r²SCAN run on Ca2LaNi4Ga2 [C2/m] finished: electrons per atom (filled shells, Ga 4s) = 1.4, band centre from the Fermi level (filled shells, Ga 4s) = -6.85 eV, electrons per atom (filled shells, Ga 4p) = 2.7, band centre from the Fermi level (filled shells, Ga 4p) = -2.63 eV
r²SCAN run on La2Pd2SiP [P-6m2] finished: electrons per atom (filled shells, Si 3p) = 3.1, band centre from the Fermi level (filled shells, Si 3p) = -2.03 eV, electrons per atom (filled shells, P 3p) = 3.8, band centre from the Fermi level (filled shells, P 3p) = -3.03 eV
r2SCAN+rVV10 run on C15H12O4 [P2_1] finished: electrons per atom (filled shells, C 2p) = 2.7, band centre from the valence band top (filled shells, C 2p) = -4.68 eV, electrons per atom (filled shells, H 1s) = 0.7, band centre from the valence band top (filled shells, H 1s) = -5.31 eV, electrons per atom (filled shells, O 2p) = 4.6, band centre from the valence band top (filled shells, O 2p) = -3.61 eV
r2SCAN+rVV10 run on Na2MoO2F4·H2O [P212121] finished: electrons per atom (filled shells, F 2p) = 5.6, band centre from the valence band top (filled shells, F 2p) = -2.58 eV
r²SCAN run on RbMgGaF6 [Imma] finished: electrons per atom (filled shells, Rb 4p) = 6.0, band centre from the valence band top (filled shells, Rb 4p) = -7.30 eV, electrons per atom (filled shells, Ga 4s) = 0.4, band centre from the valence band top (filled shells, Ga 4s) = -5.43 eV, electrons per atom (filled shells, Ga 4p) = 0.6, band centre from the valence band top (filled shells, Ga 4p) = -3.32 eV
r²SCAN run on Ca3NiCu2Al6 [R-3m] finished: electrons per atom (filled shells, Ni 3d) = 8.9, band centre from the Fermi level (filled shells, Ni 3d) = -1.77 eV, electrons per atom (filled shells, Cu 3d) = 9.7, band centre from the Fermi level (filled shells, Cu 3d) = -3.54 eV, electrons per atom (filled shells, Al 3p) = 2.7, band centre from the Fermi level (filled shells, Al 3p) = -2.87 eV
r2SCAN+U run on Na3FeB4O9 [P2_1/m] finished: electrons per atom (filled shells, Fe 3d) = 5.7, band centre from the valence band top (filled shells, Fe 3d) = -4.97 eV, electrons per atom (filled shells, B 2p) = 1.1, band centre from the valence band top (filled shells, B 2p) = -4.85 eV, electrons per atom (filled shells, O 2p) = 5.0, band centre from the valence band top (filled shells, O 2p) = -2.73 eV
r²SCAN run on Pt5GeSb [P4/mmm] finished: electrons per atom (filled shells, Sb 5s) = 1.5, band centre from the Fermi level (filled shells, Sb 5s) = -11.02 eV, electrons per atom (filled shells, Sb 5p) = 3.2, band centre from the Fermi level (filled shells, Sb 5p) = -5.05 eV
r²SCAN run on UPdCu4 [F-43m] finished: electrons per atom (filled shells, Cu 3d) = 9.7, band centre from the Fermi level (filled shells, Cu 3d) = -3.32 eV
r2SCAN+U run on Ba3Cr2TaO9 [Ama2] finished: electrons per atom (filled shells, Ba 5p) = 5.9, band centre from the valence band top (filled shells, Ba 5p) = -11.22 eV, electrons per atom (filled shells, Cr 3d) = 4.0, band centre from the valence band top (filled shells, Cr 3d) = -2.67 eV, electrons per atom (filled shells, Ta 5d) = 2.5, band centre from the valence band top (filled shells, Ta 5d) = -4.46 eV
r²SCAN run on Y2NiGa [P21/m] finished: electrons per atom (filled shells, Ga 4p) = 2.5, band centre from the Fermi level (filled shells, Ga 4p) = -1.83 eV
r2SCAN+rVV10 run on BiPdCl6 [C2/m] finished: electrons per atom (filled shells, Bi 6s) = 2.0, band centre from the valence band top (filled shells, Bi 6s) = -9.94 eV, electrons per atom (filled shells, Bi 6p) = 1.8, electrons per atom (filled shells, Pd 4d) = 8.5, band centre from the valence band top (filled shells, Pd 4d) = -3.57 eV, electrons per atom (filled shells, Cl 3p) = 5.4